Al₂NbVTe₆ [P1] by r²SCAN+rVV10 → density 5.56 g/cm³, energy above competing phases 97 meV/atom, cohesive energy 3.89 eV/atom
YPtAuZn [F4̄3m] by r²SCAN+rVV10 → magnetic moment 0.0 μB/atom